Simulation summary

Formula	Symmetry	Case	Functional	Remark	Result
gaseous SiH3(NHtBu)	-	name: (tert-butylamino)silane	binary-encounter-Bethe (BEB) theory on Hartree-Fock orbitals with an ωB97M-V threshold	not checked against measurements	k_ion (Maxwellian electrons, k_BT = 2 eV) 3.5e-16 m³/s; k_ion (Maxwellian electrons, k_BT = 3 eV) 2.8e-15 m³/s; k_ion (Maxwellian electrons, k_BT = 5 eV) 2e-14 m³/s; k_ion (Maxwellian electrons, k_BT = 10 eV) 1.1e-13 m³/s
tetragonal rutile SnO₂	-	point defect Sb(Sn), charge +1, no free-carrier scattering, 1e20 defects/cm³	PBEsol (partly with r2SCAN force constants) + T-matrix and Boltzmann transport	the same calculation in r2SCAN missed its lab check on dopants that give free carriers; the defect's scattering is probably a little low	average phonon-defect relaxation rate 1/τ at 1.5 THz, force-constant change only 0.076 ns⁻¹; average phonon-defect relaxation rate 1/τ at 2 THz, force-constant change only 0.32 ns⁻¹; average phonon-defect relaxation rate 1/τ at 3 THz, force-constant change only 5.1 ns⁻¹; average phonon-defect relaxation rate 1/τ at 4 THz, force-constant change only 7.4 ns⁻¹; average phonon-defect relaxation rate 1/τ at 6 THz, force-constant change only 17 ns⁻¹; average phonon-defect relaxation rate 1/τ at 8 THz, force-constant change only 31 ns⁻¹
alpha-SnO	P4/nmm	point defect Ta(Sn)	DD-RSH-CAM	a further charge may be stable; this method missed its lab check	lowest stable charge state 0.00 e
clean W(110) surface	-	reaction [S]* + Mo(NtBu)2(NMe2)2 → NMe2* + [S]Mo(NtBu)2(NMe2)* (Mo(NtBu)2(NMe2)2 = bis(tert-butylimido)bis(dimethylamido)molybdenum) at a full inhibitor layer of butanethiol (bound by BuSH → C4H9* + S* + ½ H2; 2.7 per nm²), 1.48 nm² cell	optB88-vdW//r2SCAN+rVV10	not checked against measurements; the separated products may be too high	ΔE, separated reactants → separated products 3.33 eV
pre-reaction complex for the gas-phase abstraction reaction NbCl₅ + CH₃ → NbCl₄ + CH₃Cl	-	doublet	PW6B95-D3(BJ)//ωB97X-D3(BJ)	not checked against measurements	ΔH_298 with respect to the isolated reactants -25.0 kJ/mol
(101̄4) MnCl₂	-	reaction Mn* + TMEDA(g) → Mn(TMEDA)* (TMEDA = tetramethylethylenediamine) at a top Mn atom (originally bonded to 5 Cl), 1.58 nm² cell	r2SCAN+rVV10	not checked against measurements	reaction energy ΔE for taking up the ligand -1.63 eV
LaMgGa	P6̄2m	r2SCAN structure	DFT-PBEsol	-	average carrier speed at the Fermi level 2.85 ×10⁵ m/s
α-cristobalite SiO2(101) with 4.9 NH2 per nm²	-	reaction N-H* + HfCl4 → N-HfCl3* + HCl, 1.63 nm² cell, gas at 10 Pa	transition-state theory on optB88-vdW//r2SCAN+rVV10	r2SCAN+rVV10 missed its lab check on sticking probabilities; the slab has a lower form; the surface is metastable, as it has a lower form	log₁₀ of the net reaction rate per surface site (s⁻¹) at 150 °C, side reactions ignored -1.2; log₁₀ of the net reaction rate per surface site (s⁻¹) at 250 °C, side reactions ignored 1.2; log₁₀ of the net reaction rate per surface site (s⁻¹) at 350 °C, side reactions ignored 2.0; log₁₀ of the net reaction rate per surface site (s⁻¹) at 450 °C, side reactions ignored 1.5
AlBrCl₃* → AlBrCl₂* + Cl* on Al/Sc-terminated Al₃Sc(111)	-	-	harmonic transition-state theory on optB88-vdW//rev-vdW-DF2	the same calculation in rev-vdW-DF2 missed its lab check on barriers	log10 of the rate constant of the forward reaction in s⁻¹ at 200 °C 8.8; log10 of the rate constant of the forward reaction in s⁻¹ at 300 °C 9.4; log10 of the rate constant of the forward reaction in s⁻¹ at 400 °C 9.9; 300 °C reverse rate constant per site at unit coverages, log10(k/s⁻¹) 3.4
InGaZnO₄ in the amorphous phase	-	Zn atom (bonded to 4 O; 3.80 Å from the defect) at an O vacancy holding one H (charge -1; as H on metal; the missing O was bonded to 1 In, 1 Ga and 1 Zn; nearest metals In at 1.6 Å, Ga at 1.7 Å, Zn at 2.5 Å, Zn at 2.7 Å and Ga at 3.7 Å)	DFT (r2SCAN)	such values missed their lab check; a learned potential made the glass; metals trap two of the electrons, and in HSE06 such forms are almost never as stable as charge +1	zinc-67 quadrupolar coupling C_Q 20.9 MHz; asymmetry parameter η of the electric field gradient tensor 0.59
greenockite (CdS)	-	point defect N(S)	hybrid DFT (HSE06)	not checked against measurements	(-/0) level relative to the valence band maximum 0.59 eV; (-/0) level's depth below the conduction band minimum 1.64 eV
Al3Y	P63/mmc	interstitial Y	DFT-PBEsol	not checked against measurements	effective defect formation energy in the stoichiometric compound at 300 °C 4.63 eV